Within GLLB-SC, fluoroperovskite cesium calcium fluoride (remark: doubtful) is found to have a hole mass (harmonic mean over directions) of 2.286 m_e.
Hf$_{3}$N$_{8}$Si$_{3}$ [Imm2] was studied in LDA (remark: doubtful), where its hole mass (harmonic mean over directions) equals 2.264 m_e.
ordered Zr$_{0.75}$Ti$_{0.25}$O$_{2}$ [C222] was studied in PW91 (remark: doubtful), where its hole mass (harmonic mean over directions) equals 2.933 m_e.
Within PBEsol, CsCu$_{2}$Cl$_{3}$ (cesium copper chloride) [Cmcm] (+4.5% biaxial (001) strain at constant perpendicular cell length) (remark: doubtful) is found to have a hole mass (harmonic mean over directions) of 3.842 m_e.
AlB$_{2}$Ga$_{3}$N$_{6}$ [Cm] was studied in r2SCAN+D3(BJ) (remark: doubtful), where its hole mass (harmonic mean over directions) equals 0.740 m_e.
Within r2SCAN, Ba$_{2}$GaO$_{6}$P [Pmm2] (remark: doubtful) is found to have a hole mass (harmonic mean over directions) of 2.683 m_e.
Within GLLB-SC, Al4P2AsSb [Pmm2] (at 3 GPa) is found to have a hole mass (harmonic mean over directions) of 0.383 m_e.
Within revPBE+D3(BJ), orthorhombic zinc silicon nitride is found to have a hole mass (harmonic mean over directions) of 1.211 m_e.